Simulation summary

amorphous In-Ga oxide (In:Ga = 3:1), Ga atom (bonded to 4 O; 3.29 Å from the defect) at interstitial H (charge +1; as a hydroxyl; nearest metals In at 2.6 Å, In at 2.7 Å, In at 2.8 Å, In at 2.9 Å and In at 3.0 Å)
functional: HSE06 on r2SCAN geometries
remark: such values missed their lab check; a learned potential made the glass; includes a lasting rearrangement of the glass; the sign means little, as η is near 1
quadrupole interaction constant C_Q of the ⁷¹Ga nucleus: 20.7 MHz

reaction TiCpCl3* + H* → TiCl3* + CpH* on Si-terminated TiSi(210) (axes b < c < a)
functional: rev-vdW-DF2
remark: this method missed its lab check; the saddle is only one stage's, and another may be higher; a lower path, on which other bonds change too, may exist; a much lower path may exist; DFT didn't follow the whole path
reaction barrier referenced to the separately adsorbed reactants: 1.41 eV

gas-phase EI fragmentation pathway TiClI + e⁻ → TiI + Cl⁺ + 2e⁻
functional: CCSD(T)//ωB97X-D3(BJ)
remark: not checked against measurements
minimum energy thermochemically required for the reaction at 0 K: 18.06 eV

the reaction acac* → CH3C(O)CHC(CH2)O* + H* on Ru(10-15), acac: acetylacetonate
functional: optB88-vdW//rev-vdW-DF2
remark: not checked against measurements
ΔE of reaction with adsorbates at infinite separation: -0.26 eV

gas-phase dissociative ionization e⁻ + EtCOMe → CH3C(O)CH2⁺ (rearranged) + CH3 + 2 e⁻, parent molecule: 2-butanone
functional: PBE0-D3(BJ)//ωB97X-D3(BJ)
minimum energy thermochemically required for the reaction at 0 K: 10.36 eV

gas-phase dissociative electron attachment e⁻ + Sb(OMe)3 → Sb(OMe)2 + OCH3⁻
functional: r2SCAN-D4//ωB97X-D3(BJ)
remark: not checked against measurements
minimum energy thermochemically required for the reaction at 0 K: 1.64 eV

HfSiO4 (space group I41/amd), vacancy of O, charge +1, spin 1/2, about Cs symmetry, nucleus: Hf with 7 O at 2.02 to 2.26 Å, 3.74 Å from the atom with the most spin
functional: PBEsol on HSE06 geometries
remark: this charge is never the stable one
Voronoi spin population of the atom: 0.077 electrons

amorphous InGaZnO4 of low density (5.53 g/cm³), O atom (bonded to 2 In and 1 Zn; 2.24 Å from the defect) at interstitial H (charge -1; as a hydroxyl; nearest metals In at 2.5 Å, In at 2.7 Å, Zn at 2.7 Å, In at 2.7 Å and In at 2.9 Å)
functional: HSE06 on r2SCAN geometries
remark: such values missed their lab check; a learned potential made the glass; metals trap two of the electrons, and in HSE06 such forms are almost never as stable as charge +1; includes a lasting rearrangement of the glass
¹⁷O NMR quadrupolar coupling parameter C_Q: 4.97 MHz

bare Co(0001), tricarbonyl(trimethylenemethane)ruthenium adsorbed on a full inhibitor layer of (dimethylamino)trimethylsilane (bound by SiMe3(NMe2) → SiC5H14N* + ½ H2; 2.0 per nm²), 1.47 nm² cell
functional: optB88-vdW//r2SCAN+rVV10
remark: not checked against measurements; it binds more strongly between the inhibitors
molecular E_ads, negative for exothermic adsorption: -0.85 eV

bare Mo(110) slab, O atom (in CH3O; bonded to C, and to 3 Mo of the surface) of reacted MeOH (split into CH3O (on Mo) and H (on Mo)), θ = 0.89 nm⁻²
functional: PBEsol ΔSCF on r2SCAN+rVV10 geometries
remark: not checked against measurements; other products may be lower
core-level O 1s binding-energy shift (relative to O bonded to H and C in gaseous MeOH, after adding the adsorbate-free surface's work function): -2.02 eV

a-SiO2, reaction Si-O + H2S → Si-SH + H-O of one molecule with one Si-O bond, single typical site: bond length 1.61 Å, Si under attack with 4 O neighbors, departing O with 2 Si neighbors and a bond angle of 158°
functional: r2SCAN on r2SCAN+rVV10 geometries
remark: barely checked against measurements; a learned potential made the glass; probably about 0.2 eV too low, to judge by coupled cluster on molecules
transition-state energy relative to the gas-phase molecule and pristine glass: 2.35 eV
barrier height from the molecule's lowest-energy configuration adjacent to the bond: 2.42 eV

M-phase (P21/c) Hf0.5Zr0.5O2 (010) film with 6 layers of metal ions and vacuum on both sides, layered Hf/Zr ordering, 3 adsorbed H2O per face, 27 Å² surface cell
functional: HSE06 on r2SCAN+rVV10 geometries
remark: not checked against measurements; some molecules are loosely bound and turn easily; sensitive to the arrangement of H
magnitude of the vacuum-level offset between the two faces: 0.09 eV
ionization energy shift with respect to the bare film (referenced to the bulk band edge, average of both faces): -2.41 eV

amorphous Ga2O3, 13 O atoms (those within 4 Å of the defect) at an O vacancy (charge +2; the missing O was bonded to 3 Ga; nearest metals Ga at 2.4 Å, Ga at 2.5 Å, Ga at 2.6 Å, Ga at 3.5 Å and Ga at 3.5 Å)
functional: DFT-r2SCAN
remark: not checked against measurements; a learned potential made the glass; includes a lasting rearrangement of the glass; without the cell's charged background, about 0.2 eV higher per unit of positive charge
average initial-state O 1s core-level binding energy shift relative to the same atoms in the defect-free structure: 0.13 eV

O vacancy with added N near the amorphous Al2O3/amorphous InGaZnO4 interface, in the amorphous InGaZnO4, 1.5 Å away from interface 1
functional: DFT-HSE06
remark: one site in one model; this method missed its lab check
isotropic N-14 hyperfine coupling constant of the atom with the largest spin density, charge state +2: 39.6 MHz

Ga-doped anatase TiO2 with 1 Ga on the Ti sublattice and 1 H at interstitial sites per 8 f.u., energetically preferred among sampled configurations, mechanically free, P1 structure
functional: r2SCAN+rVV10
remark: not checked against measurements
ECoN(Ga): 6
maximum Ga displacement from the ideal position: 0.04 Å
maximum O displacement from the ideal position: 0.43 Å
average H–ligand bond length: 0.979 Å
minimum first-shell bond length R_min of H: 0.979 Å
ECoN(H): 1

antipolar o-Hf0.5Zr0.5O2 (Pbca) with 6.25% Y cation substitution compensated by 1.56% vacancies on the O sublattice, lattice-matched to the polar phase's (111) plane under 0% biaxial strain, own minimum-energy orientation, cation disorder from a single Hf15Zr15Y2O63 SQS
functional: r2SCAN+rVV10
remark: not checked against measurements
shortest pseudocubic lattice parameter: 5.034 Å
intermediate edge length of the pseudocubic cell: 5.095 Å
longest pseudocubic lattice parameter: 5.252 Å